crystal & space group & case & method & remark & bulk modulus B$_0$ [GPa] \\
\hline
CdTiAlGa & Pmmm & 1 + 1 superlattice & DFT-PBEsol & - & 106 \\
tetragonal ordered Mg$_{0.5}$Zn$_{0.5}$O & P4/mmm & 1/1 SL & DFT-PBEsol & - & 173 \\
tetragonal ordered Cd$_{0.5}$Hg$_{0.5}$Se & P-4m2 & 3/3 SL & DFT-PBEsol & - & 52 \\
tetragonal MgCaSrBa & P4mm & 1/1 SL & DFT-HSE06 & - & 15 \\
orthorhombic ordered Sc$_{0.5}$In$_{0.5}$N & Pmm2 & 3/3 SL & DFT-PBEsol & - & 142 \\
orthorhombic PtYSiGe & Amm2 & 1/1 SL & PET-OMAD-S (machine-learned potential) & - & 119 \\
CrMoB & P4/nbm & 2 + 2 superlattice & MACE-MPA-0 (machine-learned potential) & - & 286 \\
monoclinic AlScAg$_2$O$_4$ & P2/m & 1/1 SL & DFT-PBEsol & - & 151 \\
tetragonal AlCdZnRh$_4$Ti & P4/mmm & 1/1 SL & PET-MAD-S 1.6 (machine-learned potential) & - & 175 \\
tetragonal Co$_6$TiTa & P4/nmm & 2/2 SL & EAM (force field) & - & 186 \\
tetragonal Al$_2$NbTi & P4/mmm & 3/3 SL & PET-OMat-S (machine-learned potential) & - & 126 \\
monoclinic GaNi$_4$Sr$_2$Ge & P2$_1$/m & 2/2 SL & PET-OMat-S (machine-learned potential) & - & 57 \\
CoIn2 & P4/mmm & - & SevenNet-0 (machine-learned potential) & - & 95 \\
tetragonal PbSnBa$_2$O$_6$ & P4/mmm & 1/1 SL & SevenNet-l3i5 (machine-learned potential) & - & 116 \\
tetragonal ordered Si$_{0.5}$Sn$_{0.25}$Ge$_{0.25}$ & P-4m2 & 1/1 SL & GFN1-xTB (tight binding) & - & 74 \\
trigonal Cu$_4$SmLaMg$_2$ & P-3m1 & 2/2 SL & SevenNet-0 (machine-learned potential) & - & 63 \\
monoclinic W$_4$BC & P2/c & 1/1 SL & PET-MAD-S 1.6 (machine-learned potential) & - & 310 \\
rhombohedral TmNaSe$_2$ & R-3m & - & MACE-MPA-0 (machine-learned potential) & - & 38 \\
cubic ordered Zr$_{0.5}$Ti$_{0.5}$Ir$_3$ & Fm-3m & 1/1 SL & MACE-MPA-0 (machine-learned potential) & - & 289 \\
monoclinic GaAl$_2$WTiHf & Cm & 1/1 SL & PET-OMat-S (machine-learned potential) & - & 141 \\
monoclinic Pd$_2$Cu$_2$Ni$_3$Mo & Pm & 2/2 SL & EAM (force field) & - & 124 \\
orthorhombic Ga$_2$AlAuLa & Imm2 & - & MACE-MPA-0 (machine-learned potential) & - & 78 \\
monoclinic ordered Ta$_{2.5}$Nb$_{2.5}$Ru & P2/m & 1/1 SL & PET-OMAD-S (machine-learned potential) & - & 188 \\
Mg2TiGeO6 & C2/m & 1 + 1 superlattice & SevenNet-0 (machine-learned potential) & - & 152 \\
In2H2SeS & P-1 & 2 + 2 superlattice & PET-OMAD-S+D3(BJ) (machine-learned potential) & doubtful: it relaxed to a cell whose proportions differ from the given one's by over 8% & 19 \\
cubic IrCoLiSi & F-43m & 1/1 SL & DFT (LDA) & - & 231 \\
CdSSe2 & C2/m & - & SevenNet-0 (machine-learned potential) & - & 55 \\
hexagonal BiCu$_2$Ba$_2$As & P-6m2 & 1/1 SL & PET-MAD-S 1.6 (machine-learned potential) & - & 50 \\
hexagonal AlScTe$_2$ & P-6m2 & 2/2 SL & DFT-PBEsol & - & 44 \\
cubic PtCo$_4$W & F-43m & - & PET-OMat-S (machine-learned potential) & - & 176 \\
orthorhombic Co$_2$Ir$_3$Zn$_3$ & Pmmn & 2/2 SL & MACE-MPA-0 (machine-learned potential) & - & 185 \\
tetragonal CuZr$_4$As & P4/mcc & - & PET-OMat-S (machine-learned potential) & - & 111 \\